First-principles data

RPBE ΔSCF on r2SCAN+rVV10 geometries gives a Sn atom (in C4H12N2Sn; bonded to 2 N, and to 4 W of the surface) of reacted Sn(NMe2)4 (split into C4H12N2Sn (on W) and 2 × C2H6N (on W)) on bare (110)-oriented tungsten surface (coverage 0.88 × 10¹⁴ cm⁻²) (remark: its lab check passed, but had no case like this; its calibration, in a metal, may not carry over; other products may be lower) a core-level Sn 3d5/2 binding energy (from the Fermi level, calibrated to one measured line) of 485.19 eV.
PBEsol ΔSCF on r2SCAN+rVV10 geometries predicts that a Sn atom (in C4H13N2OSn; bonded to O and 2 N, and to O of the surface) of the adsorbed product of the step O-Sn(NMe2)3* + H2O → O-Sn(NMe2)2(OH)* + HNMe2 (earlier: Sn(NMe2)4 binds at O-H and loses NMe2 as HNMe2) on α-cristobalite SiO<sub>2</sub> (101) with silanol number α<sub>OH</sub> = 4.9 nm⁻² (single silanols) (coverage 0.61 × 10¹⁴ cm⁻²) (remark: its lab check passed, but had no case like this; its calibration, in a metal, may not carry over; the product may have lower forms) has a core-level Sn 3d5/2 binding energy (from the vacuum level of the adsorbate-free surface, calibrated to one measured line) of 492.60 eV.